crystal & symmetry & system & functional & remark & result \\
\hline
diamond cubic Si & Fd-3m & point defect Ti$_{\mathrm{i}}$, charge +1, spin 3/2, about Td symmetry, nucleus: Si with 4 Si at 2.33 to 2.42 Å and 1 Ti at 2.47 Å, 2.47 Å from the atom with the most spin, mean of 4 alike & hybrid DFT (HSE06) & the isotropic part lacks core polarization & eigenvalue of A(²⁹Si) closest to zero 7.53 MHz; intermediate-magnitude principal value of the ²⁹Si hyperfine tensor 10.5 MHz; largest-magnitude principal value of the ²⁹Si hyperfine tensor 10.5 MHz \\
interstitial F at the coincidence interface of B20 CoSi(001) with O-terminated α-quartz SiO2(0001) & - & one solute atom per 1.54 nm², matched at 8:7 surface cells, rotated by 0°, SiO2 strained by 2.9% and 1.8% & DFT (PBEsol) & not checked against measurements; an idealized interface, with no sites tried inside the SiO2; the partner has distorted; the host has moments that may be an artifact; the interface was relaxed in a higher electronic state & most negative segregation energy from an interstitial site in bulk CoSi (negative if segregation is favoured) -6.04 eV \\
dried amorphous SiO$_{2}$ substrate with exposed, strained silicon sites and 1.4 × 10¹⁴ free OH groups per cm² & - & Hf atom (bonded to 3 N and 5 C, and to O of the surface) of intact adsorbed HfCp(NMe2)3, surface concentration Γ = 0.69 nm⁻² & PBEsol ΔSCF on r2SCAN+rVV10 geometries & not checked against measurements; one small patch, and a learned potential made the glass; the surface is metastable, as it has a lower form; partly dissociated, with a bond stretched by over 18%; less sure for a transition metal in a compound & Hf 4f7/2 core-level shift relative to Hf bonded to 3 N and 5 C in gas-phase HfCp(NMe2)3 1.90 eV \\
gas-phase dissociative electron attachment e⁻ + GeCl3(OMe) → GeCl3⁻ + OCH3 & - & - & PBE0-D3(BJ)//ωB97X-D3(BJ) & not checked against measurements & thermochemical onset at 0 K -0.34 eV \\
boron- and gadolinium-codoped wurtzite AlN, with 4.17% and 4.17% of cation sites occupied, respectively & - & 0 GPa, Al$_{44}$B$_{2}$Gd$_{2}$N$_{48}$ quasirandom supercell, single configuration & r2SCAN+rVV10 & - & κ$_{⊥}$ (static, perpendicular to c, fixed strain) 8.57; static dielectric tensor component ε$_{33}$ at fixed strain 9.80 \\
clean tungsten (110) surface & - & reaction MoOF4 → MoF4* + O* at a full inhibitor layer of aniline (bound by aniline → C6H6N* + ½ H2; 2.0 per nm²), less one molecule per cell,, 1.48 nm² surface unit cell, gas-phase pressure of 10 Pa & transition-state theory on rev-vdW-DF2//r2SCAN+rVV10 & not checked against measurements; with estimated vibrations & log₁₀ of the net reaction rate per surface site (s⁻¹) at 250 °C, side reactions ignored 4.2; log₁₀ of the net reaction rate per surface site (s⁻¹) at 400 °C, side reactions ignored 4.1; log₁₀ of the net reaction rate per surface site (s⁻¹) at 550 °C, side reactions ignored 3.9 \\
polar Pca2_1 Hf$_{0.5}$Zr$_{0.5}$O$_{2}$(001) slab between the Ti faces of two TiN(111) electrodes shorted together & - & 8 cation planes thick, ordered alloy, rock-salt TiN strained to fit the film, abrupt single-domain model, polarization counted from cubic fluorite, polarized from bottom to top, with one O vacancy between cation planes 1 and 2 from the bottom, on a site that is threefold in the bulk, one per 79 Å², neutral cell, planes counted from the interface that the polarization points away from & r2SCAN+rVV10 & not checked against measurements; the film became distorted at an interface & PDOS of cation plane 7 at the Fermi level 0.060 per eV per cation; PDOS of cation plane 8 at the Fermi level 0.33 per eV per cation \\
H-covered In0.5Ga0.5P(001)-2×2 & - & band of the symmetric P-H stretch of PH2 bonded to P (one mode per cell) at the reacting site after the step PH3(g) + H* → PH2* + H2(g) (at a surface P atom; with one H on each dimer), in-plane cell area of 1.3 nm² & DFT (PBEsol) & not checked against measurements; the product may have lower forms; rough, from few k-points & IR intensity per cell summed over both in-plane directions 4.4 km/mol \\
gas-phase dissociative ionization e⁻ + SiBr(NMe2) → SiBr + NMe2⁺ + 2 e⁻ & - & - & CCSD(T)//ωB97X-D3(BJ) & not checked against measurements; a ground state's spin is unsure; the ion is taken intact, though it has a lower isomer & thermochemical onset at 0 K 12.98 eV \\
Si$_{32}$P$_{4}$O$_{74}$ model of phosphosilicate glass with one phosphorus atom per eight silicon atoms & - & reaction P=O + HF → P(F)-OH of one molecule with one P=O bond, representative site with d(P=O) = 1.45 Å, nearest-neighbour O at 1.45, 1.57, 1.57 and 1.58 Å from the attacked P, =O atom bound to 1 P & r2SCAN+rVV10 & not checked against measurements; the glass is a bond-switching model & reactant complex energy with respect to the isolated molecule and the empty glass -0.80 eV \\
the reaction Al(acac)I* → AlI* + acac* on Al/Rh-terminated RhAl(110) & - & acac: acetylacetonate & optB88-vdW//rev-vdW-DF2 & the same calculation in rev-vdW-DF2 missed its lab check; a pose with a barely broken bond is lower & E$_{a}$ from the adsorbed reactant 1.63 eV \\
B/Mo(110) & - & most favorable site, 1.8 B atoms nm⁻² & BEEF-vdW on rescaled rev-vdW-DF2 geometries & the same calculation in rev-vdW-DF2 missed its lab check on pure metals & adsorption energy of B relative to gas-phase BH$_{3}$ − 3/2 H$_{2}$ (negative = exothermic) -0.76 eV \\
gas-phase reaction MnCp(CO)2(NH3) → MnCp(CO)2 + NH3 & - & - & CCSD(T)//PBE0-D3(BJ) & a ground state's spin is unsure; a large T1 diagnostic & bond dissociation enthalpy, ΔH_298 132.3 kJ mol⁻¹ \\
hcp Ru (11-21)[1-100] symmetric tilt grain boundary containing Cu & - & solute concentration at the boundary of 1 atom/0.84 nm² & RPBE & only its sign in r2SCAN was checked against measurements & ΔW$_{sep}$ per solute atom (Rice-Wang), solute at the most stable site of either fracture surface, negative for embrittlement -0.93 eV \\
a shorted capacitor of tetragonal (P4mm) PbTiO3 (001) between SrO-ended SrRuO3(001) electrodes & - & 17 cation planes thick, ending in TiO2, cubic perovskite SrRuO3 strained to fit the film, abrupt single-domain model, with Sn in place of all the outermost cations at its top interface & LDA on r2SCAN+rVV10 geometries & not checked against measurements & net energy change on reversing the polarization from down to up 0.25 J/m² \\
AlN(10-10) with all Al on-top sites singly occupied by NH$_{2}$ and all N on-top sites by H & - & band of the C-H stretch of CH2 bonded to C and N (the 2nd highest in wavenumber of 3 such; one mode per cell) at the reacting site after the step N-H* + Hf(NEtMe)4 → N-Hf(NEtMe)3* + HNEtMe, in-plane cell area of 0.9 nm² & rev-vdW-DF2 & not checked against measurements; the product may have lower forms & surface-normal component of the infrared intensity per cell 13 km/mol \\